rev-vdW-DF2 predicts that the reaction H2O* + O* → 2 OH* on Ru(10-15) (remark: not checked against measurements) has a ΔE_rxn (species adsorbed separately) of -0.44 eV.
rev-vdW-DF2 on r2SCAN+rVV10 geometries predicts that the reaction Si-Si + HF → Si-F + H-Si of one molecule with one Si-Si bond in silicon-rich hydrogenated amorphous silicon nitride (SiN:H) with 13% H (modelled as Si52N56H16) (at one 2.56 Å bond picked for a low transition state, with the attacked Si bonded to 1 H, 2 N and 1 Si, and the leaving Si to 1 N and 3 Si at angles of 89°, 118° and 126° to the bond) (remark: the same calculation in r2SCAN+rVV10 missed its lab check on reaction energies; the glass is a bond-switching model) has an E(product) − E(empty glass) − E(free molecule) of -0.80 eV.
RPBE//rev-vdW-DF2 gives the reaction SiF2I* → SiFI* + F* on Si-terminated hexagonal MoSi2(10-11) (remark: not checked against measurements; the surface itself rearranges) a ΔE_rxn (species adsorbed separately) of 0.02 eV.
RPBE//rev-vdW-DF2 gives the reaction CH3N(CH2)CH3* → CH3N(CH2)CH2* + H* on Al/Ir-terminated IrAl(110) (remark: not checked against measurements) a ΔE_rxn (species adsorbed separately) of -0.35 eV.
r2SCAN+rVV10 predicts that the reaction SiH2Cl2(g) → SiH2Cl* + Cl* (dissociative adsorption; the two halves go to facing atoms of two dimer rows) at whichever two nearby dimer atoms give the lowest path (bare Si and bare Si) on bare Si(001)-(2×1) surface, biaxial strain +3.0% (in-plane supercell area 2.51 nm²) (remark: not checked against measurements; a bare dimer is flat rather than buckled in some state; on this stretched face a flat dimer may be lower) has an E_rxn (product vs. separated reactants) of -2.29 eV and a reaction energy for the lowest-energy site found, from separated reactants to product of -2.47 eV.
rev-vdW-DF2 gives loss of one H atom from adsorbed SiH₂Cl to the surface, forming SiHCl* and H*, on Si-terminated NbSi₂(101̄2) (remark: not checked against measurements) a ΔE_rxn (species adsorbed separately) of -0.38 eV.
rev-vdW-DF2 predicts that the transfer of one iodine atom from adsorbed Mo(NH)I to the Mo/N-terminated β-Mo₂N(001) surface to leave adsorbed Mo(NH) (remark: this method puts whole depositions too far uphill; the program warned about an electronic state) has a ΔE_rxn (species adsorbed separately) of 0.27 eV.
rev-vdW-DF2 predicts that the reaction IrF* + H* → Ir* + HF* on Ir(111) (remark: this method puts whole depositions too far uphill) has a ΔE_rxn (species adsorbed separately) of 1.46 eV.
r2SCAN+rVV10//rev-vdW-DF2 gives the reaction CH3CHCH2* → CH3CHCH* + H* on Co/Si-terminated CoSi(100) (remark: not checked against measurements; the slab's lower magnetic state isn't used) a ΔE_rxn (species adsorbed separately) of 0.06 eV.
r2SCAN+rVV10//rev-vdW-DF2 gives the reaction CH3OH* → CH2OH* + H* on Mo(110) precovered with 1.7 PhEt per nm² (1.75 nm² cell, PhEt: ethylbenzene) (remark: not checked against measurements; the search may have missed a lower arrangement of the layer) a ΔE_rxn (species adsorbed separately) of -0.75 eV.
rev-vdW-DF2 predicts that W(CO)₄(a) → W(CO)₃(a) + CO(a) on the tungsten (110) surface (remark: this method puts whole depositions too far uphill) has a ΔE_rxn (species adsorbed separately) of 0.02 eV.
RPBE//rev-vdW-DF2 gives the reaction AlH(CH3)F* → AlH(CH3)* + F* on Al-terminated RuAl(100) (remark: this method puts whole depositions too far uphill) a ΔE_rxn (species adsorbed separately) of 0.64 eV.
RPBE//rev-vdW-DF2 predicts that the dissociation of adsorbed CH₃OH into adsorbed CH₃ and OH on Ni/Si-terminated NiSi(010) (lattice parameters b < a < c) (remark: not checked against measurements) has a ΔE_rxn (species adsorbed separately) of -1.73 eV.
optB88-vdW//rev-vdW-DF2 predicts that the reaction Ti(N(CH3)2)(NH2)(Cp)* → Ti(HN(CH3)2)Cp(NH)* on N/Ti-terminated TiN(100) (remark: this method puts whole depositions too far uphill) has a ΔE_rxn (species adsorbed separately) of 1.14 eV.
optB88-vdW//rev-vdW-DF2 gives the dissociation step *Al(CH₃)Br → *AlBr + *CH₃ on the (111) facet of Al₃Sc terminated by both Al and Sc (remark: this method puts whole depositions too far uphill) a ΔE_rxn (species adsorbed separately) of 0.41 eV.
r2SCAN+rVV10//rev-vdW-DF2 predicts that H₂* + Cl* → HCl* + H* on CoAl (110), mixed Al–Co terminated surface (remark: not checked against measurements; the slab's lower magnetic state isn't used) has a ΔE_rxn (species adsorbed separately) of 0.64 eV.